ordered Hf0.5Zr2.5CN2 [Pm] / DFT (r2SCAN) / density: 8.031 g/cm³ / mean nearest-neighbour distance: 2.292 Å / a: 5.664 Å / b-axis lattice constant: 3.265 Å / unit-cell edge length c: 7.990 Å / β (conventional cell): 90.01 °
Ag1 Cu3 I4 [P-43m] / DFT (PBEsol) / density: 5.989 g/cm³ / mean nearest-neighbour distance: 2.609 Å / a: 6.069 Å / mean interatomic distance between copper and its 4 nearest neighbouring atoms: 2.588 Å / mean interatomic distance between silver and its 4 nearest neighbouring atoms: 2.756 Å
ordered In0.25Al0.75As0.75Sb0.25 [Cm] / DFT (PBEsol) / density: 4.403 g/cm³ / mean nearest-neighbour distance: 2.500 Å / a: 13.81 Å / b-axis lattice constant: 4.170 Å / unit-cell edge length c: 7.205 Å / β (conventional cell): 99.82 °
In1 O7 Si2 Y1 [C2] / DFT (PBE) / density: 4.373 g/cm³ / mean nearest-neighbour distance: 1.747 Å / a: 6.820 Å / b-axis lattice constant: 8.885 Å / unit-cell edge length c: 4.763 Å / β (conventional cell): 101.8 °
Cl9 Cs3 Pb1 Sr2 [P-3m1] / DFT (r2SCAN) / density: 3.330 g/cm³ / mean nearest-neighbour distance: 3.064 Å / a: 8.026 Å / unit-cell edge length c: 9.833 Å / mean interatomic distance between lead and its 6 nearest neighbouring atoms: 2.847 Å / mean interatomic distance between strontium and its 6 nearest neighbouring atoms: 2.834 Å
HfSn3C4 [P-43m] / DFT (PBE) / density: 7.378 g/cm³ / mean nearest-neighbour distance: 2.190 Å / a: 5.081 Å / mean interatomic distance between hafnium and its 4 nearest neighbouring atoms: 2.181 Å / mean interatomic distance between tin and its 4 nearest neighbouring atoms: 2.206 Å
Cs2Rb2Au7Sn2 [R3m] / DFT (PBEsol) / density: 8.688 g/cm³ / mean nearest-neighbour distance: 2.931 Å / a: 6.836 Å / unit-cell edge length c: 29.09 Å / mean interatomic distance between cesium and its 17 nearest neighbouring atoms: 3.915 Å / mean interatomic distance between rubidium and its 17 nearest neighbouring atoms: 3.913 Å
Bi2Sb6SeSTe10 [Pm] / PBE+D3(BJ) / density: 6.842 g/cm³ / mean nearest-neighbour distance: 3.007 Å / a: 7.356 Å / b-axis lattice constant: 4.248 Å / unit-cell edge length c: 19.84 Å / β (conventional cell): 97.10 °
Ni2 Pd4 Sn3 [Amm2] / DFT (r2SCAN) / density: 10.26 g/cm³ / mean nearest-neighbour distance: 2.610 Å / a: 3.267 Å / b-axis lattice constant: 12.34 Å / unit-cell edge length c: 7.217 Å / mean interatomic distance between tin and its 9 nearest neighbouring atoms: 2.691 Å
Eu1 La1 O8 P1 V1 [I-4m2] / DFT (PBEsol) / density: 5.004 g/cm³ / mean nearest-neighbour distance: 1.760 Å / a: 7.259 Å / unit-cell edge length c: 6.308 Å / mean interatomic distance between vanadium and its 4 nearest neighbouring atoms: 1.708 Å / mean interatomic distance between phosphorus and its 4 nearest neighbouring atoms: 1.557 Å
K2 Pd3 Te4 [Fddd] / DFT (PBE) / density: 5.347 g/cm³ / mean nearest-neighbour distance: 2.900 Å / a: 6.867 Å / b-axis lattice constant: 11.77 Å / unit-cell edge length c: 27.91 Å / mean interatomic distance between potassium and its 15 nearest neighbouring atoms: 3.913 Å
Mo2 Nb1 S3 Se5 W1 [Pm] / PBE+D3(BJ) / density: 6.937 g/cm³ / mean nearest-neighbour distance: 2.462 Å / a: 5.659 Å / b-axis lattice constant: 3.267 Å / unit-cell edge length c: 12.42 Å / β (conventional cell): 90.52 °